AuFeOS [Cmme] was studied in GGA-PBE, where its V/N equals 15.5 Å³ per atom.
Within GGA-PBE, InAgO [Cmme, No. 67] (remark: doubtful: it relaxed to a cell whose proportions differ from the given one's by over 8%) is found to have a V/N of 20.7 Å³ per atom.
HgZn3S4 [P-4m2] (-1.2% biaxial strain in the (001) plane) was studied in GGA-PBEsol, where its E_strain equals 1.459 meV per atom and its mean in-plane stress σ∥ (positive = tensile) equals -0.959 GPa.
Within GGA-PBEsol, Pb3S2Se [P-3m1, No. 164] is found to have a bulk modulus B of 58 GPa.
δ′-NbN (+1% isotropic strain within the (0001) plane) was studied in PET-OMat-S (machine-learned potential) (remark: without LO-TO splitting), where its highest Γ-point phonon frequency equals 638 cm-1.
Within GGA-PBE, HfSi3O8 [P2/m, No. 10] is found to have a density of 5.907 g/cm^3, an average nearest-neighbor distance of 1.832 Å, a unit cell dimension a of 4.371 Å, a lattice parameter b of 2.831 Å, a lattice parameter c of 8.876 Å and a conventional unit-cell parameter β of 90.23 deg.
Within MACE-MPA-0 (machine-learned potential), Hf2ZrNbO8 [Pmm2, No. 25] is found to have a lowest ω_opt(Γ) (< 0 if imaginary) of -57.18 cm-1.
PtNi3SiGe3 [Pm] (+0.8% biaxial strain in the (001) plane) was studied in GGA-PBEsol, where its unit cell dimension a equals 5.403 Å, its lattice parameter b equals 3.503 Å, its lattice parameter c equals 5.790 Å, its density equals 9.351 g/cm^3, its average nearest-neighbor distance equals 2.358 Å and its minimum first-shell distance around Ni equals 2.316 Å.
Within SevenNet-l3i5 (machine-learned potential), TaSiC2 [P3m1] (-1% biaxial strain in the (10-10) plane) is found to have a V/N of 12.2 Å³ per atom.
SrNbO3 [Imma] was studied in GGA-PBEsol, where its density equals 5.878 g/cm^3, its average nearest-neighbor distance equals 2.137 Å, its unit cell dimension a equals 5.668 Å, its lattice parameter b equals 8.005 Å, its lattice parameter c equals 5.692 Å and its shortest interatomic distance involving Nb equals 2.015 Å.
Au3CuSn4 [P-3m1, No. 164] was studied in GGA-PBEsol, where its lowest ω_opt(Γ) (< 0 if imaginary) equals 47.14 cm-1.
Within PET-OMat-S (machine-learned potential), TaNbVN3 [P3m1] (+1.5% uniaxial strain along [0001]) is found to have a V/N of 10.4 Å³ per atom.